Simulation summary

1. amorphous InGaZnO4 quenched at 3 K/ps, O atom (neighbours Zn at 1.87 Å (which has 3 O), In at 2.15 Å (5 O), In at 2.16 Å (4 O), Zn at 2.40 Å (5 O); 3.57 Å from the defect) at an O vacancy (charge +1; the missing O was bonded to 1 In, 1 Ga and 1 Zn; nearest metals In at 2.0 Å, Zn at 2.0 Å, Ga at 2.6 Å, Ga at 3.2 Å and In at 3.8 Å): LAK on r²SCAN geometries (remark: a learned potential made the glass; it may ionize in a larger cell; this form is never the stable one in HSE06) s-orbital spin population in the atom's PAW sphere 0.005 electrons, l = 1 projected spin population in the atom's PAW augmentation sphere 0.026 electrons
2. amorphous mixed oxide of indium, gallium and zinc in the atomic proportions 3:1:1, O atom (neighbours In at 2.10 Å (which has 4 O), In at 2.24 Å (6 O), In at 2.44 Å (6 O), In at 2.46 Å (6 O); 3.37 Å from the defect) at an O vacancy (charge +1; the missing O was bonded to 4 In; nearest metals In at 2.1 Å, In at 2.2 Å, In at 2.6 Å, In at 2.6 Å and In at 3.7 Å): HSE06 on r²SCAN geometries (remark: a learned potential made the glass; the structure isn't a minimum in HSE06; it may ionize in a larger cell; this form is never the stable one in HSE06) s-orbital spin population in the atom's PAW sphere 0.005 electrons, l = 1 projected spin population in the atom's PAW augmentation sphere 0.051 electrons